Compound & Symmetry & Case & Theory & Remark & Result \\
\hline
K$_2$NaTiOF$_5$ & I4mm & - & HSE12s & - & computed bandgap energy 6.7 eV \\
W$_2$Mo$_3$S$_2$Se$_8$ & Cm & two-dimensional crystal, 2-layer & r²SCAN+D3(BJ) & doubtful & electron affinity (EA) 4.0 eV \\